First-principles data

Task: estimate the DFT-PBEsol result for neutral H at an interstitial site in Mn5BGe3 (P63/mcm) (36 atoms per supercell).
Answer: density of states within about 0.4 eV of the Fermi level 0.726 states/eV per atom, spin polarisation near the Fermi level -14.84 %, net spin moment of the cell 40.76 μB and largest spin moment on one atom 2.154 μB

Task: estimate the DFT (r2SCAN) result for an Os substitutional on Ru (site 2 of 3) in Ru3Sr6O14 (P3) (1 out of 6) (remark: not the ground state; doubtful: two programs disagree under PBEsol).
Answer: density of states within about 0.4 eV of the Fermi level 0.192 states/eV per atom, spin polarisation near the Fermi level -93.48 %, net spin moment of the cell 12 μB and largest spin moment on one atom 1.751 μB

Q: What does BLYP give for a neutral Pt vacancy defect (site 1 of 3) in Pt5RhY2 (Pbam) (32 atoms per supercell)?
A: The density of states within about 0.4 eV of the Fermi level is 0.780 states/eV per atom.

Task: estimate the DFT (r2SCAN) result for an Al substitutional on Si (6-fold site) in Au3SrSi2 (P-1) (1 out of 8).
Answer: density of states within about 0.4 eV of the Fermi level 0.344 states/eV per atom

Q: What does DFT (r2SCAN) give for a Li substitutional on Cu (site 2 of 3) in SnCu2Au (Amm2) (6.25% Li doping)?
A: The density of states within about 0.4 eV of the Fermi level is 0.281 states/eV per atom.

Task: estimate the optPBE-vdW result for GaNiCr4S8 (F-43m).
Answer: density of states within about 0.4 eV of the Fermi level 0.432 states/eV per atom, spin polarisation near the Fermi level 61.60 % and largest spin moment on one atom 2.706 μB

Task: estimate the optB88-vdW result for W9NbTa2 (Immm).
Answer: density of states within about 0.4 eV of the Fermi level 0.423 states/eV per atom

Q: What does SOGGA11 give for GaIn3Zr12 (P4/mmm)?
A: The density of states within about 0.4 eV of the Fermi level is 0.948 states/eV per atom.